First-principles data

| compound | case | theory | remark | shortest Ir-Ir bond distance [angstrom] | longest Ir-Ir bond distance [angstrom] | iridium–chlorine bond distance to the adsorbate [angstrom] |
|---|---|---|---|---|---|---|
| bare Ir(111) | surface Ir atom (bonded to 9 Ir, and to Cl of the adsorbate; level with the adsorbate-free surface's top heavy atom; one of 4 alike) beside reacted WOCl4 (split into Cl3OW (on Ir) and Cl (on Ir)), coverage 0.98 per nm² | r2SCAN+rVV10 | other products may be lower | 2.64 | 2.78 | 2.51 |